DFT results

When orthorhombic Ag5 Ca6 In1 (space group Cmmm) is calculated with r2SCAN, the absorptive part of the interband relative permittivity at 0.5 eV is 96, the absorptive part of the interband relative permittivity at 0.75 eV is 39, the absorptive part of the interband relative permittivity at 1 eV is 14, the absorptive part of the interband relative permittivity at 1.25 eV is 7.3, the absorptive part of the interband relative permittivity at 1.5 eV is 5.9 and the absorptive part of the interband relative permittivity at 2 eV is 5.8.